Calculated properties

InGaAlAs3 (Pmn21, no. 31); LDA; total energy minus that of the Cm configuration in which 71% of pairs are unlike -1.416 meV atom⁻¹
InGaAlN3 (Cm, no. 8), ordering with Cm symmetry, 57% of pairs unlike; PBEsol; total energy minus that of the Cm configuration in which 71% of pairs are unlike 1.177 meV atom⁻¹
Cd3SSeTe (Cc, no. 9); PBE (remark: doubtful: it includes the strain energy of another functional's geometry); total energy minus that of the Cm configuration in which 71% of pairs are unlike -0.493 meV atom⁻¹